| compound | space group | method | remark | highest Γ-point phonon frequency [1/cm] |
|---|---|---|---|---|
| ZnHgSTe | Pmm2 | DFT-PBEsol | without LO-TO splitting | 270 |
| KGeAs | No. 160 | PET-OMat-S (machine-learned potential) | without LO-TO splitting | 252 |